[r²SCAN on HSE06 geometries] A-type La₂O₃, cobalt atom occupying a lanthanum lattice site (Co_La), charge -2, spin 1, about C1 symmetry, nucleus: La with 7 O at 2.36 to 2.80 Å, 4.02 Å from the atom with the most spin, mean of 2 alike (remark: hardly checked against measurements for such a metal; the isotropic part lacks core polarization): isotropic HFCC for lanthanum-139 = 5.16 MHz, b(¹³⁹La) (A∥ = a_iso + 2b) = 0.60 MHz